Calculated properties

ordered Sc0.25In0.75N [R3m], As on the N site (site 2 of 4), site fraction 1/16
functional: hybrid DFT (HSE06)
computed largest energy gap near the Fermi level: 0.513 eV
computed energy separation between the highest filled and lowest empty states: 0.513 eV

Y2Ru3CoSi4 [P-4m2]
functional: r2SCAN+rVV10
electronic DOS in a window of about ±0.4 eV centered on the Fermi energy: 0.444 states/eV per atom